First-principles data

CH6N6O5 (space group P-1) was studied in r2SCAN+rVV10, where its gap slope with pressure equals 11.3 meV/GPa, its theoretical gap slope with log volume equals -0.31 eV, its theoretical least direct gap slope with log volume equals -0.40 eV and its hydrostatic bulk modulus equals 27.5 GPa.